{"compound": "amorphous SiO2 with 4.1 OH per nm²", "system": "reaction [C2H3O2]* + MoO2Cl2 → Cl* + [C2H3O2]MoO2Cl at a full inhibitor layer of acetic acid (bound by AcOH + OH* → C2H3O2* + H2O; 3.4 per nm²), 1.45 nm² cell, gas at 10 Pa", "method": "transition-state theory on optB88-vdW//r2SCAN+rVV10", "remark": "not checked against measurements; a higher saddle may lie on the way; an unconfirmed saddle; one patch of a glass that a learned potential made; the by-product is still bonded; the slab has a lower form; with estimated vibrations", "log10 of the net rate per site in s⁻¹ at 250 °C, for this reaction in the absence of competing ones": -8.1, "log10 of the net rate per site in s⁻¹ at 400 °C, for this reaction in the absence of competing ones": -6.5, "log10 of the net rate per site in s⁻¹ at 550 °C, for this reaction in the absence of competing ones": -5.4}